Calculated properties

At the r2SCAN level, an O atom (bonded to 3 In; 2.82 Å from the defect) at interstitial H (charge +1; as a hydroxyl; nearest metals Zn at 2.3 Å, Zn at 2.4 Å, In at 2.5 Å, Ga at 2.7 Å and Ga at 3.4 Å) in a-InGaZnO4 at a low density of 5.53 g/cm³ (remark: such values missed their lab check; a learned potential made the glass) shows a NQCC C_Q for ¹⁷O of 5.60 MHz and an EFG asymmetry parameter η of 0.28. At the HSE06 on r2SCAN geometries level, an O atom (bonded to 1 Ga and 2 Zn; 2.68 Å from the defect) at an O vacancy holding one H (charge -1; as H on metal; the missing O was bonded to 1 In, 1 Ga and 2 Zn; nearest metals Zn at 2.0 Å, Ga at 2.0 Å, In at 2.1 Å, Zn at 2.3 Å and Zn at 3.4 Å) in amorphous indium gallium zinc oxide with an atomic ratio of In:Ga:Zn = 1:1:2 (remark: such values missed their lab check; a learned potential made the glass; it may ionize in a larger cell; metals trap two of the electrons, and in HSE06 such forms are almost never as stable as charge +1) shows a NQCC C_Q for ¹⁷O of 4.00 MHz. At the HSE06 on r2SCAN geometries level, an O atom (bonded to 2 In and 2 Zn; 3.52 Å from the defect) at an O vacancy (charge +2; the missing O was bonded to 3 In and 1 Zn; nearest metals In at 2.4 Å, In at 2.5 Å, Zn at 2.7 Å, In at 2.9 Å and Zn at 3.1 Å) in amorphous In-Ga-Zn oxide (In:Ga:Zn = 5:1:6) (remark: such values missed their lab check; a learned potential made the glass) shows a NQCC C_Q for ¹⁷O of 2.91 MHz. At the LAK on r2SCAN geometries level, an O atom (bonded to 4 In at 2.12 to 2.40 Å) in a-InZnO (In:Zn = 2:1) (defect-free, quenched sample 2) (remark: such values missed their lab check; a learned potential made the glass) shows a NQCC C_Q for ¹⁷O of 2.73 MHz. According to r2SCAN, an O atom (bonded to 2 In and 2 Zn; 3.29 Å from the defect) at interstitial H (charge -1; as a hydroxyl; nearest metals Zn at 2.4 Å, Zn at 2.4 Å, Zn at 2.6 Å, In at 2.6 Å and In at 2.7 Å) in amorphous indium gallium zinc oxide with an atomic ratio of In:Ga:Zn = 3:1:2 (remark: such values missed their lab check; a learned potential made the glass; it may ionize in a larger cell; metals trap two of the electrons, and in HSE06 such forms are almost never as stable as charge +1) has a NQCC C_Q for ¹⁷O of 3.24 MHz and an EFG asymmetry parameter η of 0.57. At the r2SCAN level, an O atom (bonded to 1 In and 3 Zn; 3.92 Å from the defect) at an O vacancy (charge 0; the missing O was bonded to 2 In and 2 Zn; nearest metals In at 1.5 Å, Zn at 1.9 Å, In at 2.6 Å, Zn at 3.0 Å and Zn at 3.0 Å) in a-InZnO (In:Zn = 1:2) (remark: such values missed their lab check; a learned potential made the glass) shows a NQCC C_Q for ¹⁷O of -2.82 MHz and an EFG asymmetry parameter η of 0.57. According to r2SCAN, an O atom (bonded to 1 In, 1 Ga and 2 Zn at 1.85 to 2.23 Å) in amorphous In-Ga-Zn oxide (In:Ga:Zn = 1:3:6) (defect-free, quenched sample 2) (remark: such values missed their lab check; a learned potential made the glass) has a NQCC C_Q for ¹⁷O of 4.07 MHz and an EFG asymmetry parameter η of 0.47. At the LAK on r2SCAN geometries level, an O atom (bonded to 1 In and 3 Zn; 3.82 Å from the defect) at interstitial H (charge -1; as a hydroxyl; nearest metals Zn at 2.5 Å, Zn at 2.5 Å, Zn at 2.5 Å, Zn at 2.6 Å and Zn at 3.1 Å) in amorphous In-Ga-Zn oxide (In:Ga:Zn = 1:1:4) (remark: such values missed their lab check; a learned potential made the glass; metals trap two of the electrons, and in HSE06 such forms are almost never as stable as charge +1) shows a NQCC C_Q for ¹⁷O of 1.32 MHz.